Task: estimate the DFT-PBEsol result for CuGa3Sb2Se2 in No. 115.
Answer: bulk modulus 59 GPa

Q: What does PET-OMat-S (machine-learned potential) give for S2Se2SnZn2 in No. 5?
A: The bulk modulus is 32 GPa.

Task: estimate the DFT-PBEsol result for CaMgSe2 in No. 160.
Answer: bulk modulus 57 GPa

Q: What does DFT-HSE06 give for InNa2O4Y in No. 10?
A: The bulk modulus is 95 GPa.

Q: What does MACE-MPA-0+D3(BJ) (machine-learned potential) give for Ga2In3N6Sc in No. 156?
A: The bulk modulus is 127 GPa.

Q: What does MACE-MPA-0 (machine-learned potential) give for Al2Ga3InSb6 in No. 8?
A: The bulk modulus is 48 GPa.

Q: What does DFT (LDA) give for MnRhSnTi in No. 216?
A: The bulk modulus is 219 GPa.

Task: estimate the DFT-HSE06 result for Sc2Zr2CoNiZn2 in I4mm.
Answer: bulk modulus 103 GPa